Task: estimate the r2SCAN+rVV10 result for CaZnF₄(001) (I4₁/a) with a XeIF₇(001) (I4/m) overlayer.
Answer: work of separation 0.153 J/m², shortest distance across 2.56 Å and interface dipole -0.511 eV

Q: What does r2SCAN+rVV10 give for MgCN₂(011̄2) (R3̄m) with a BaPd(010) (Cmcm) overlayer (remark: this method failed a lab check: work of separation)?
A: The work of separation is 0.396 J/m².